Simulation summary

compound, case, theory, remark, result
bare Cu(111) surface, "C atom (bonded to H, 2 C and Mg; one of 4 alike) of intact adsorbed MgCp2, θ = 1.14 nm⁻²", PBEsol ΔSCF on r2SCAN+rVV10 geometries, "not checked against measurements; partly dissociated, with a bond stretched by over 18%; at best metastable, as a reacted form is lower", "core-level C 1s binding-energy shift (relative to C bonded to H, 2 C and Mg in gaseous MgCp2, after adding the adsorbate-free surface's work function) -1.05 eV"
amorphous In-Ga-Zn oxide (In:Ga:Zn = 1:1:2), "Ga atom (bonded to 5 O; 3.00 Å from the defect) at interstitial H (charge +1; as a hydroxyl; nearest metals Zn at 2.6 Å, In at 2.6 Å, In at 2.8 Å, Zn at 2.8 Å and Ga at 3.0 Å)", HSE06 on r2SCAN geometries, such values missed their lab check; a learned potential made the glass, nuclear quadrupole coupling constant C_Q of ⁷¹Ga -11.0 MHz